First-principles data

When c-CH(O)CHCHCHCHCH/Rh(111) is calculated with rev-vdW-DF2, the shortest bond from adsorbate O to surface Rh is 1.98 Å, the shortest bond from adsorbate C to surface Rh is 2.12 Å, the O-C bond length within the adsorbate is 1.41 Å and the longest C-C bond length within the adsorbate is 1.52 Å.